{"formula": "AuTi2As3", "sg": "P-4m2, no. 115", "xc": "DFT (PBEsol)", "incompressibility [GPa]": 132}
{"formula": "CsLaS2", "sg": "P63/mmc, no. 194", "xc": "DFT (r2SCAN)", "incompressibility [GPa]": 39}
{"formula": "CsPN2", "sg": "Fd-3m, no. 227", "xc": "DFT (PBEsol)", "incompressibility [GPa]": 174}
{"formula": "Ti4InO2S", "sg": "P-6m2, no. 187", "xc": "SevenNet-l3i5 (machine-learned potential)", "incompressibility [GPa]": 165}